Calculated properties

With HSE, we obtain for trigonal C3Si2Ti [P3m1] a calculated energy gap of 1.97 eV. Calculations on a (11-20) slab of rhombohedral IrPt2Sn4 [R-3m] (t_film = 10.6 Å) with HSEsol yield a calculated energy gap of 0.00 eV. With HSE, we obtain for a (1 1 0) slab of tetragonal In5ScTi4 [P4/mmm] (t_film = 8.5 Å) (remark: doubtful: it includes the strain energy of another functional's geometry) a specific surface energy of 1.13 J/m^2. Calculations on a (100) film of Ga2VZn (with a thickness of about 9 Å) with r²SCAN yield a DOS within ~0.2 eV of E_F of 0.458 states/eV per atom, a spin polarisation of the electronic states near the Fermi level of -38.64 % and a largest atomic spin magnetic moment of 2.328 μB. Calculations on a (1 0 0) slab of tetragonal Ni4Pd4Pt [I4/mmm] (t_film = 8.0 Å) with r²SCAN yield a magnetization M of 0.57 μB/atom. With HSE, we obtain for a (0 1 0) slab of monoclinic Ga2Ge2O7 [C2/m] (t_film = 12.8 Å) a specific surface energy of 0.82 J/m^2. Calculations on hexagonal AuIr2Lu3Mg3 [P-62m] with GGA-PBEsol yield a DOS within ~0.4 eV of E_F of 0.561 states/eV per atom. With r²SCAN, we obtain for Bi_Hf in trigonal Ba3Hf2O9Zr [P-3m1] (sublattice concentration 1/6) a unit-cell edge length a of 5.953 Å, a c lattice constant of 7.288 Å, a ⟨d_NN⟩ (dopant site, 6-fold coordination) of 2.195 Å and a volumetric strain based on volume per atom of 1.630 %. With r²SCAN+D3(BJ)-ATM, we obtain for ScSi2TaO8 [I-4] a calculated max. energy gap near E_F of 4.050 eV and a calculated energy gap between occupied and unoccupied states of 4.050 eV. Calculations on orthorhombic GaPd2Sr2 [Fdd2] with PET-OMAD-S (machine-learned potential) yield a volume per atom of 23.4 A^3/atom. With PET-OMAD-S (machine-learned potential), we obtain for monoclinic Ag2Ba3Zn4 [C2/m] a VRH shear modulus G of 13.00 GPa, a VRH-averaged elastic modulus E of 34.60 GPa, a Poisson's ratio from the Hill-averaged bulk and shear moduli of 0.331, a longitudinal wave velocity of the polycrystalline aggregate of 2.937 km s⁻¹, a v_t (polycrystal) of 1.476 km s⁻¹ and an elastic Debye temperature θ_D of 163.3 K. With r²SCAN, we obtain for Si_Ge (site 2 of 3) in monoclinic Ge2Sc [C2/c] (sublattice concentration 1/32) a unit-cell edge length a of 5.398 Å, a lattice parameter b of 5.396 Å, a c lattice constant of 15.35 Å, a ⟨d_NN⟩ (dopant site, 8-fold coordination) of 2.782 Å and a volumetric strain based on volume per atom of -0.268 %. Calculations on N_i[0] in monoclinic BiSe5Y6 [C2/m] (36 atoms per supercell) with r²SCAN yield a DOS within ~0.4 eV of E_F of 0.398 states/eV per atom. With HSE, we obtain for a (1 1 0) slab of cubic MnRh2Zr [Fm-3m] (t_film = 6.6 Å) a DOS within ~0.2 eV of E_F of 0.453 states/eV per atom, a spin polarisation of the electronic states near the Fermi level of -38.96 % and a largest atomic spin magnetic moment of 4.458 μB. With LDA, we obtain for Be3Cd12As2Se13 [P1] (close pair) a calculated max. energy gap near E_F of 0.837 eV and a calculated energy gap between occupied and unoccupied states of 0.837 eV. Calculations on rhombohedral GeTe3Ti [R-3] with rVV10 (remark: doubtful) yield a spin polarisation of the electronic states near the Fermi level of 38.47 %. Calculations on monoclinic Al6Mo2Sc7Ti [C2] with HSE (remark: doubtful: the average over energy may be far from the value at the Fermi level itself, and can even change the other way) yield a DOS within ~0.4 eV of E_F of 0.330 states/eV per atom. With GGA-PBEsol, we obtain for Fe_Mn[0] in tetragonal FeGaMn [I4mm] (vs. pure elements, 27 atoms/cell) (remark: doubtful: the cells may be in different spin or electronic states, so their differences needn't come from the stated change) a formation enthalpy of -0.04 eV. With HSE, we obtain for a (0 1 0) slab of orthorhombic Ge2NbO6Y [Amm2] (t_film = 12.4 Å) an ionization potential (IP) of 6.70 eV. With rMS-RPBEl, we obtain for BaSrCdHg3 [R3m] (remark: doubtful: it includes the strain energy of another functional's geometry) a formation energy referenced to the F-43m phases of BaSrHg4 and BaSrCd4 of -12.94 meV atom⁻¹. Calculations on Sb_Se (site 2 of 4) in monoclinic Se2Si [P21/c] (sublattice concentration 1/16) with optB86b-vdW yield a total magnetic moment per cell of 1 μB and a largest atomic spin magnetic moment of 0.289 μB. Calculations on rhombohedral CdK2P2Rb2 [R-3m] with HSE yield an electron band mass of 0.27 mₑ. With r²SCAN+SOC, we obtain for a (11-20) slab of trigonal AuIn2Ni [P-3m1] (t_film = 6.2 Å) a calculated energy gap of 0.00 eV. With r²SCAN, we obtain for Sc4Cu4Al4In3Sn [Immm] a volume per atom of 17.8 A^3/atom. Calculations on tetragonal MnN2Ni [I-42d] with r²SCAN+rVV10 yield a DOS within ~0.2 eV of E_F of 0.711 states/eV per atom. Calculations on a neutral Li interstitial in HfPtS2Se2 [P3m1] (24-atom cell) with HSE06+D3(BJ) yield a calculated max. energy gap near E_F of 1.226 eV and a calculated energy gap between occupied and unoccupied states of 0.000 eV. With SevenNet-0 (machine-learned potential), we obtain for orthorhombic Hf6VZn5 [Cmmm] a volume per atom of 17.9 A^3/atom. With HSE, we obtain for Sb substituting for Zn in Cd3ZnSSe3 [Amm2] (1 in 4) an energy of substitution of 3.32 eV. With HSE, we obtain for Bi_Cd (next to 3 S and 1 Se) in triclinic Cd3MgS3Se [P1] (sublattice concentration 1/12) a unit-cell edge length a of 4.196 Å, a lattice parameter b of 7.226 Å, a c lattice constant of 7.294 Å, a ⟨d_NN⟩ (dopant site, 4-fold coordination) of 2.841 Å and a volumetric strain based on volume per atom of 1.837 %. With HSE, we obtain for Zr_La[0] in tetragonal GeLaZr [P4/nmm] (24 atoms per supercell) a DOS within ~0.4 eV of E_F of 0.833 states/eV per atom. Calculations on the (100) surface of AgSn5Sb4 [I4/mmm] (6.0 Å film) with r²SCAN yield a specific surface energy of 0.22 J/m^2. Calculations on Nb_Ta in trigonal C2In2TaTi3 [P3m1] (sublattice concentration 1/4) with vdW-DF2 yield a DOS within ~0.4 eV of E_F of 0.402 states/eV per atom.